First-principles data

| Formula | Space group | Functional | Remark | Result |
|---|---|---|---|---|
| Os₂O₅ | C2/m | optB86b-vdW | doubtful: it includes the strain energy of another functional's geometry | ΔHf -0.96 eV atom⁻¹ |
| InGa2NAs2 | Imm2 | mBEEF | - | electronic density of states near the Fermi level (within about 0.2 eV) 0.044 states/eV per atom |